Computed values

| formula | space group | method | result |
|---|---|---|---|
| trigonal Ni2MgCeAs2 | P-3m1 | r2SCAN | d_NN(Ni–As) 2.40 Å; d_NN(Mg–Ni) 2.66 Å; d_NN(Ce–As) 3.04 Å |
| triclinic In2Zn3O6 | P1 | r2SCAN | d_NN(Zn–O) 1.89 Å; d_NN(In–O) 2.01 Å |
| Fe4CoGe2 | R-3m | r2SCAN | closest Fe–Fe contact distance 2.42 Å; d_NN(Fe–Co) 2.44 Å; d_NN(Fe–Ge) 2.46 Å |
| tetragonal Al3Fe4Ge | P4/mmm | r2SCAN | d_NN(Fe–Ge) 2.47 Å; d_NN(Fe–Al) 2.53 Å |
| Mn4Ni4Pt5 | I4/m | r2SCAN | closest Ni–Ni contact distance 2.39 Å; d_NN(Mn–Pt) 2.58 Å |
| monoclinic Zn2Pt5Pd4 | C2/m | r2SCAN | d_NN(Pd–Zn) 2.66 Å; d_NN(Pt–Zn) 2.67 Å; d_NN(Pd–Pt) 2.71 Å; closest Pt–Pt contact distance 2.76 Å |
| triclinic AlGaMgTe2Se2 | P1 | r²SCAN+rVV10 | d_NN(Al–Se) 2.41 Å; d_NN(Ga–Se) 2.43 Å; d_NN(Mg–Se) 2.58 Å; d_NN(Ga–Te) 2.61 Å |
| tetragonal Ga4Cu3Ca2Si | P-4m2 | r2SCAN | d_NN(Cu–Ga) 2.41 Å; d_NN(Ga–Si) 2.51 Å; d_NN(Ca–Cu) 3.09 Å |
| CaTe2F10 | C2/c | r²SCAN+rVV10 | d_NN(Te–F) 1.92 Å; d_NN(Ca–F) 2.28 Å |
| Au(O2)F | C2221 | r²SCAN+rVV10 | closest O–O contact distance 1.32 Å; d_NN(Au–O) 1.99 Å; d_NN(Au–F) 2.08 Å |
| monoclinic C14H10F2N2O2 | P21/c | r²SCAN+rVV10 | d_NN(H–N) 1.02 Å; d_NN(C–H) 1.08 Å; d_NN(C–O) 1.24 Å; d_NN(C–F) 1.35 Å; closest C–C contact distance 1.38 Å |
| triclinic C16H13ClO3 | P-1 | r²SCAN+rVV10 | d_NN(C–H) 1.08 Å; d_NN(C–O) 1.23 Å; closest C–C contact distance 1.38 Å; d_NN(C–Cl) 1.74 Å |
| hexagonal Ta4NiS8 | P63/mmc | r2SCAN | d_NN(Ni–S) 2.42 Å; d_NN(Ta–S) 2.44 Å |
| trigonal Al2NbHf3 | P-3m1 | r2SCAN | d_NN(Hf–Al) 2.78 Å; d_NN(Hf–Nb) 2.87 Å |
| C4H14N2O16Se6Zn2 | P-1 | r²SCAN+rVV10 | d_NN(H–O) 1.01 Å; d_NN(N–H) 1.04 Å; d_NN(H–C) 1.09 Å; d_NN(Se–O) 1.67 Å; d_NN(Zn–O) 2.06 Å |
| monoclinic Hg5At2 | C2/m | r²SCAN+rVV10 | closest Hg–Hg contact distance 2.65 Å; d_NN(Hg–At) 2.85 Å |